First-principles data

| Crystal | Symmetry | Functional | Result |
|---|---|---|---|
| Sn2NiSrGe | #107 | r²SCAN | mean density of states in a window of roughly ±0.2 eV centred on EF 0.291 states/eV per atom; GH 36.46 GPa; E_Hill 93.17 GPa; C11 114.3 GPa; C12 45.43 GPa; C13 47.14 GPa |
| Al5MoRh4 | P4/mmm | GGA-PBEsol | volume 13 Å³ per atom |